Simulation summary

Task: estimate the the study of doping limits (r2SCAN, against HSE06's band edges) result for GeNaO5Ta (space group C2/c).
Answer: n-type doping limit below the CBM 0.87 eV and p-type doping limit relative to the valence band maximum 1.75 eV

Q: What does a symmetry test for polarity (on r2SCAN's structure) give for BaBi2O6 (space group P-31m)?
A: The theoretical polarization switching field is 0 MV/cm.

Task: estimate the r²SCAN result for Ca4ZnO5 (space group I4).
Answer: bulk modulus K 117 GPa

Task: estimate the r2SCAN+rVV10 result for Sc5Sb4Te (space group Immm).
Answer: bulk modulus K 72 GPa

Task: estimate the the study of adsorption in BEEF-vdW (on RPBE's structures) result for the (1 1 1) surface of tau-boride Al2B6Co21.
Answer: BEEF-vdW error estimate for E_ads(O) 0.17 eV

Task: estimate the r2SCANh result for Ba16GeO48Ti3Zr12 (space group Fm-3m).
Answer: calculated Eg (with SOC) 4.01 eV, density ρ 6.26 g/cc and formation energy with respect to competing phases 17 meV atom⁻¹

Q: What does the study of adsorption in HSE06+D4 (starting from r2SCAN's structures) give for the (1 0 0) surface of O9ScV3 (space group C2/c) (slab: large)?
A: The OH adsorption energy (HSE06+D4) is 1.48 eV.

Q: What does r²SCAN give for Al21Pd8 (space group I41/a)?
A: The atomic volume is 16 Å³/atom.